Computed values

Within r²SCAN+rVV10, pyridine adsorbed on fluorinated rutile SnO2(110), with 4.7 terminal F and 4.7 bridging F per nm² (coverage 0.78 × 10¹⁴ cm⁻², molecular state) is found to have a minimum N-Sn distance between adsorbate N and surface Sn of 2.28 Å.